DFT results

gaseous SnMe3Cl⁺, doublet, cation of: chlorotrimethyltin
functional: ωB97X-D3(BJ)
shortest Sn-C distance (center to ligand): 2.096 Å
longest Sn-C distance (center to ligand): 2.494 Å
Sn-Cl distance: 2.273 Å
smallest C-Sn-C angle: 98 degrees
largest C-Sn-C angle: 132 degrees
smallest C-Sn-Cl angle: 94 degrees

gaseous SnMe3(OAc)⁻, doublet, rearranged, anion of: (acetato)trimethyltin
functional: ωB97X-D3(BJ)
remark: the ion is at best metastable
shortest Sn-C distance: 2.163 Å
shortest Sn-O distance: 2.368 Å

gaseous SnMe2(vinyl), name: dimethyl(vinyl)tin
functional: ωB97X-D3(BJ)
shortest Sn-C distance (center to ligand): 2.132 Å
longest Sn-C distance (center to ligand): 2.150 Å
smallest C-Sn-C angle: 106 degrees
largest C-Sn-C angle: 109 degrees